Computed values

With vdW-DF2, we obtain for CF2 over Mo(110) half covered by a (2×1) O adlayer in threefold hollows (coverage 0.89 per nm², intact) a shortest bond from adsorbate C to surface Mo of 2.15 Å.